Calculated properties

rev-vdW-DF2//r²SCAN+rVV10 gives the reaction O(g) → O(surface) on restructured form of adsorbate-free C54-TiSi₂(001) after adsorbing 3.8 O per nm² (1.57 nm² cell) (remark: not checked against measurements; a rebuilt layer, which a real surface needn't reach) an average reaction energy from zero to this coverage of -7.16 eV.